When germanium(II) telluride (R3m) (polar rhombohedral structure, in biaxial tension in (11-20), equal strains in the plane, free along its normal) is calculated with r2SCAN meta-GGA, the true stress averaged over the two in-plane directions at ε_biax = 0.8% is 0.55 GPa, the true stress averaged over the two in-plane directions at ε_biax = 2% is 1.24 GPa, the true stress averaged over the two in-plane directions at ε_biax = 4% is 2.13 GPa and the true stress averaged over the two in-plane directions at ε_biax = 6% is 2.79 GPa.